Formula; Case; Method; Remark; Ionisation energy minus that of the adsorbate-free film (taken from the bulk valence band edge, mean of both sides) [eV]
freestanding (100)-oriented ZrO2 thin film 6 cation layers thick, cut from the ferroelectric orthorhombic Pca2_1 phase; polar c axis, coverage of 2 H2O per 26 Å² on each face; HSE06 on r2SCAN+rVV10 geometries; "not checked against measurements; the bare film is only metastable; sensitive to the arrangement of H"; -1.52
freestanding (100)-oriented HfO2 thin film 6 cation layers thick, cut from the ferroelectric orthorhombic Pca2_1 phase; polar c axis, coverage of 1 HF per 25 Å² on each face; r2SCAN+rVV10; "not checked against measurements; the bare film is only metastable; sensitive to the arrangement of H"; 0.04
a free-standing (01-11) film of 6 cation layers cut from hexagonal (P-3m1) La2O3; indexed on a 3.9 × 3.9 × 6.1 Å cell, 2×1 cell, with 8 H2O taken up on each face per 55 Å² cell; one-shot HSE06 on r2SCAN+rVV10 orbitals and geometries; "not checked against measurements; some molecules are loosely bound and turn easily; sensitive to the arrangement of H"; -0.09